Computed values

CCSD(T)//ωB97X-D3(BJ) run on gas-phase IrO2I2 fragmenting into IrOI2 and atomic oxygen (remark: not checked against measurements; some of this molecule's thresholds have a large triples correction) finished: BDE(0 K) = 3.47 eV
CCSD(T)//ωB97X-D3(BJ) run on the gas-phase dissociation Bi(OtBu) → Bi + OtBu (remark: not checked against measurements) finished: BDE(0 K) = 2.26 eV
B2GP-PLYP-D3(BJ)//ωB97X-D3(BJ) run on gas-phase dissociation ZrCp(NMe2)2 → Zr(NMe2)2 + Cp (remark: not checked against measurements; a ground state's spin is unsure) finished: BDE(0 K) = 4.65 eV
r2SCAN-D4//ωB97X-D3(BJ) run on the gas-phase dissociation BBr3(OMe2) → BBr2(OMe2) + Br (remark: not checked against measurements) finished: BDE(0 K) = 3.90 eV
ωB97M-V//ωB97X-D3(BJ) run on dissociation of gaseous MoCl5(NCO) into MoCl5 and NCO (remark: not checked against measurements; far from the other functionals) finished: BDE(0 K) = 1.26 eV
PBE0-D3(BJ)//ωB97X-D3(BJ) run on gas-phase CH2SH fragmenting into HSCH and atomic hydrogen, parent molecule: sulfanylmethyl radical (remark: not checked against measurements) finished: BDE(0 K) = 3.86 eV
ωB97M-V//ωB97X-D3(BJ) run on dissociation of gaseous HfH3(SH) into HfH3 and SH (remark: not checked against measurements) finished: BDE(0 K) = 4.33 eV
PBE0-D3(BJ)//ωB97X-D3(BJ) run on the gas-phase dissociation GaMe3(SMe2) → GaMe3 + Me2S (remark: not checked against measurements) finished: BDE(0 K) = 0.58 eV
ωB97M-V//ωB97X-D3(BJ) run on gas-phase dissociation Ta(NtBu)(NMe2)3 → Ta(NMe2)3 + NtBu (remark: not checked against measurements) finished: BDE(0 K) = 6.14 eV
r2SCAN-D4//ωB97X-D3(BJ) run on gas-phase WF4Cl2 fragmenting into WF4Cl and atomic chlorine (remark: not checked against measurements) finished: BDE(0 K) = 3.33 eV
r2SCAN-D4//ωB97X-D3(BJ) run on gas-phase dissociation MgH(OMe) → MgH + OCH3 (remark: not checked against measurements) finished: BDE(0 K) = 3.87 eV
ωB97M-V//ωB97X-D3(BJ) run on the gas-phase dissociation GaCl3(OH2) → GaCl2(OH2) + Cl (remark: not checked against measurements) finished: BDE(0 K) = 4.31 eV
CCSD(T)//ωB97X-D3(BJ) run on gas-phase dissociation VMe → V + CH3 (remark: not checked against measurements; a ground state's spin is unsure) finished: BDE(0 K) = 2.14 eV
r2SCAN-D4//ωB97X-D3(BJ) run on gas-phase dissociation InMe2(SH) → InMe(SH) + CH3 (remark: not checked against measurements) finished: BDE(0 K) = 2.39 eV
r2SCAN-D4//ωB97X-D3(BJ) run on gas-phase RuOCl2 fragmenting into RuOCl and atomic chlorine (remark: not checked against measurements; a ground state's spin is unsure) finished: BDE(0 K) = 3.63 eV
ωB97M-V//ωB97X-D3(BJ) run on the gas-phase dissociation CH2FCHF2 → CHF2CH2 + F, parent molecule: 1,1,2-trifluoroethane (remark: not checked against measurements) finished: BDE(0 K) = 4.76 eV